Computed values

formula	space group	system	functional	remark	magnetic moment [μB per atom]
tetragonal NaMnP	P4/nmm	(100) face, 7.4 Å film	DFT (PBE)	-	0.67
VZr2NbO8	I-4	-	PBE0+D3(BJ)-ATM	-	0.17
cubic VPtSi	F-43m	(110) face, 8.2 Å film	DFT (PBEsol)	-	0.31
Fe3Sn	-	(0001) film, about 8 Å thick, with Ga for the outermost Sn	DFT (r2SCAN)	-	1.97
orthorhombic Ni2Cu3	Immm	-	DFT (PBEsol)	-	0.10
tetragonal TiVO4	I-4m2	(100) face, 5.7 Å film	DFT (PBEsol)	-	0.13
trigonal VPt3Se8	P-3m1	-	PBE+D3(BJ)	-	0.14
ilmenite NiTiO3	-	(0001) face, 9.0 Å film	DFT (r2SCAN)	not the ground state	0.40
orthorhombic V2SnMoO8	Immm	-	WC	-	0.33
Mn2ZrSnO6	R3	-	LDA+U	not the ground state	1.00
ThCr2Si2-type LaCo2P2	-	(101) face, 3.5 Å film	DFT (r2SCAN)	-	0.32
B20 MnSi	-	(001) face, 4.5 Å film	DFT (PBEsol)	-	1.11
D022 VAl3	I4/mmm	(100) face, 7.5 Å film	DFT (r2SCAN)	-	0.21
rhombohedral Na2ReI6	R-3	-	PBE0@PBE	-	0.33
rhombohedral NiClI	R3m	-	rev-vdW-DF2	-	0.66
trigonal CrFe2	P-3m1	(10-10) face, 10.3 Å film	DFT (PBEsol)	-	1.30